When ScNiC$_{2}$ in No. 129 is calculated with DFT-r2SCAN, the electrons per atom (filled shells, Sc 3d) is 1.8, the band centre from the Fermi level (filled shells, Sc 3d) is -3.44 eV, the electrons per atom (filled shells, Ni 3d) is 8.8, the band centre from the Fermi level (filled shells, Ni 3d) is -2.52 eV, the electrons per atom (filled shells, C 2p) is 3.3 and the band centre from the Fermi level (filled shells, C 2p) is -5.39 eV.

When CsNaSnF$_{6}$ in No. 60 is calculated with DFT-r2SCAN, the electrons per atom (filled shells, F 2p) is 5.7 and the band centre from the valence band top (filled shells, F 2p) is -0.99 eV.